α-Ga2O3 (R-3c), Cl on O's site, charge +1; PBEsol; Cl-Ga bond length (2 nearest Ga atoms): 2.22 Å; Cl–Ga stretching force constant for the 2 nearest Ga neighbors: 7.5 eV/Å²; 3rd to 4th shortest Cl–Ga interatomic distance: 2.37 Å; spring constant for stretching between chlorine and the 3rd to 4th closest gallium atoms: 3.8 eV/Å²